Computed values

We ran r²SCAN+rVV10 on RbAgIBr6 (space group Imm2) and found that its sizes of spin moments (with spin-orbit coupling, Ag) is 0.27 μB.
When Am<sub>2</sub>CuFrS<sub>4</sub> (space group Cmcm, no. 63) is calculated with r²SCAN+rVV10, the sizes of spin moments (with spin-orbit coupling, Cu) is 0.14 μB, the sizes of spin moments (with spin-orbit coupling, Am) is 5.72 μB and the net spin moment (with spin-orbit coupling) is 11.70 μB per formula unit.
When IrPt<sub>4</sub>U (space group F-43m, no. 216) is calculated with DFT-r2SCAN, the sizes of spin moments (with spin-orbit coupling, U) is 1.26 μB, the sizes of spin moments (with spin-orbit coupling, Ir) is 0.72 μB and the net spin moment (with spin-orbit coupling) is 0.22 μB per formula unit.
When Cs2NaUOF5 (space group I4mm) is calculated with r²SCAN+U, the sizes of spin moments (with spin-orbit coupling, U) is 1.44 μB and the net spin moment (with spin-orbit coupling) is 1.93 μB per formula unit.
When AuFeO<sub>6</sub>Sr<sub>2</sub> (space group C2/m, no. 12) is calculated with r²SCAN+U, the sizes of spin moments (with spin-orbit coupling, Fe) is 3.82 μB.
When Co<sub>9</sub>HfY<sub>2</sub> (space group R-3m, no. 166) is calculated with DFT-r2SCAN, the sizes of spin moments (with spin-orbit coupling, Y) is 0.28 μB, the sizes of spin moments (with spin-orbit coupling, Hf) is 0.39 μB and the net spin moment (with spin-orbit coupling) is 11.63 μB per formula unit.
We ran r²SCAN+rVV10 on Cl<sub>8</sub>HgNpTl<sub>2</sub> (space group P2/m, no. 10) and found that its sizes of spin moments (with spin-orbit coupling, Np) is 2.73 μB and its net spin moment (with spin-orbit coupling) is 2.87 μB per formula unit.
We ran DFT-r2SCAN on Fe<sub>2</sub>Ge<sub>2</sub>Th (space group I4/mmm, no. 139) and found that its sizes of spin moments (with spin-orbit coupling, Fe) is 2.60 μB.
We ran DFT-r2SCAN on Cd<sub>2</sub>Na<sub>3</sub>O<sub>6</sub>Pt (space group C2/m, no. 12) and found that its sizes of spin moments (with spin-orbit coupling, Pt) is 0.22 μB and its net spin moment (with spin-orbit coupling) is 0.74 μB per formula unit.
When RuRhPt6 (space group P4/mmm) is calculated with DFT-r2SCAN, the sizes of spin moments (with spin-orbit coupling, Ru) is 1.60 μB.
When FeIr<sub>2</sub>Ti<sub>3</sub> (space group P4/mmm, no. 123) is calculated with DFT-r2SCAN, the sizes of spin moments (with spin-orbit coupling, Fe) is 1.89 μB.
We ran r²SCAN+U+rVV10 on Hg3CrO2F6 (space group C2/m) and found that its sizes of spin moments (with spin-orbit coupling, Cr) is 1.64 μB.